r²SCAN+rVV10 run on C8H30N4O24Sc2 (P-1, No. 2) finished: average QTAIM charge of N = 0.88 e, average QTAIM charge of H = 0.33 e, average QTAIM charge of Sc = 2.18 e, average QTAIM charge of C = 0.48 e, average QTAIM charge of O = -0.90 e